DFT results

r2SCAN shifted to the HSE06 gap run on potassium aurate (KAuO2) in Cmcm finished: direct absorption edge (α = 1 μm⁻¹) = 4.32 eV, theoretical blueshift of the absorption onset from the bandgap = 1.09 eV, direct absorption edge (α = 10 μm⁻¹) = 4.58 eV, absorption coefficient at 589 nm from direct transitions = 0.00 per μm, maximum theoretical PV efficiency for a 0.5-micrometer-thick absorber (direct absorption only) = 0.1 %
r²SCAN run on MgIrAl in P-62m finished: plasma frequency = 4.70 eV, rms Fermi velocity ⟨v_F²⟩^(1/2) = 6.71 ×10⁵ m/s, product of electrical resistivity ρ and carrier mean free path λ = 15.8 ×10⁻¹⁶ Ω m², smallest intraband plasma frequency = 4.51 eV, ħω_p (max) = 5.06 eV, ρλ product along the best axis = 12.6 ×10⁻¹⁶ Ω m²
HSE run on C8H8Cl2O6 in P21/c finished: theoretical Eg = 3.81 eV
r2SCAN+rVV10 run on RbNa2Np3S8 in Cm finished: cell volume per atom = 28.5 A^3/atom
r2SCAN+rVV10 run on C22H32N6O6 in P-1 finished: NN H–N separation = 1.02 angstrom, NN H–O separation = 1.04 angstrom, NN C–H separation = 1.08 angstrom, NN C–O separation = 1.23 angstrom, NN C–N separation = 1.33 angstrom, closest C–C contact distance = 1.39 angstrom
r2SCAN+rVV10 run on NaScAt4 in P2/m finished: absolute value of the nuclear quadrupole coupling constant of scandium = 10.8 MHz, highest-frequency Sc NQR line = 2.30 MHz
r2SCAN+rVV10 run on CaZnBi2 in P4/nmm finished: C_abs/V of a small sphere in water (400–700 nm) = 8.7 μm²/μm³, C_abs/V of a small sphere in water (700–1350 nm) = 7.7 μm²/μm³
r²SCAN run on Y3Mg3Rh2Pt in P-62m finished: Re εr at 633 nm wavelength = -5.5, ε2 at 633 nm = 18